gaseous Mo(C2H4)(CO)2, name: dicarbonyl(ethylene)molybdenum by ωB97M-V//ωB97X-D3(BJ) (remark: not checked against measurements) => first vertical ionization energy 7.34 eV, vertical first electron affinity 0.84 eV, adiabatic electron affinity 0.97 eV, anion VDE 1.62 eV
gaseous InMe3(CO), name: carbonyltrimethylindium by r²SCAN-D4//ωB97X-D3(BJ) (remark: not checked against measurements) => first vertical ionization energy 8.49 eV, AIE 7.60 eV, adiabatic electron affinity 0.68 eV, anion VDE 1.38 eV
gaseous OsCp, name: (cyclopentadienyl)osmium by PBE0-D3(BJ)//ωB97X-D3(BJ) (remark: a structure keeps a stray imaginary mode) => first vertical ionization energy 6.09 eV
gaseous VBr4, name: vanadium tetrabromide by CCSD(T)//ωB97X-D3(BJ) (remark: not checked against measurements; a large triples correction) => first vertical ionization energy 8.37 eV, AIE 8.39 eV, vertical first electron affinity 3.44 eV, adiabatic electron affinity 3.86 eV, anion VDE 4.12 eV
gaseous BCl2(NEtMe), name: dichloro(ethylmethylamino)borane by r²SCAN-D4//ωB97X-D3(BJ) (remark: this method's mean absolute error is over its lab check's limit) => first vertical ionization energy 9.09 eV
gaseous AlF2Br, name: bromodifluoroaluminium by r²SCAN-D4//ωB97X-D3(BJ) (remark: this method's mean absolute error is over its lab check's limit) => first vertical ionization energy 11.66 eV
gaseous HOF, name: hypofluorous acid by B2GP-PLYP-D3(BJ)//ωB97X-D3(BJ) (remark: not checked against measurements) => first vertical ionization energy 13.03 eV, AIE 12.63 eV, adiabatic electron affinity (optimised anion fragmented but still loosely held together) 2.94 eV, vertical electron detachment energy of the weakly bound anionic fragment complex 5.02 eV
gaseous InMe2(PH3), name: dimethyl(phosphine)indium by PBE0-D3(BJ)//ωB97X-D3(BJ) (remark: not checked against measurements) => first vertical ionization energy 6.12 eV, AIE 5.23 eV, vertical first electron affinity 0.51 eV, adiabatic electron affinity (optimised anion fragmented but still loosely held together) 1.02 eV, vertical electron detachment energy of the weakly bound anionic fragment complex 1.47 eV
gaseous FeBr(CO)4, name: bromotetracarbonyliron by ωB97M-V//ωB97X-D3(BJ) (remark: not checked against measurements) => first vertical ionization energy 8.15 eV
gaseous pyrrolidine by ωB97M-V//ωB97X-D3(BJ) => first vertical ionization energy 8.93 eV, AIE 7.86 eV
gaseous InMe2(CH2tBu), name: dimethyl(neopentyl)indium by r²SCAN-D4//ωB97X-D3(BJ) (remark: not checked against measurements) => first vertical ionization energy 8.14 eV, AIE 7.27 eV, adiabatic electron affinity 0.41 eV, anion VDE 1.09 eV
gaseous Si(SiMe3)Cl2, name: dichloro(trimethylsilyl)silicon by PBE0-D3(BJ)//ωB97X-D3(BJ) (remark: not checked against measurements) => first vertical ionization energy 7.69 eV, vertical first electron affinity 1.27 eV, adiabatic electron affinity 2.02 eV, anion VDE 2.62 eV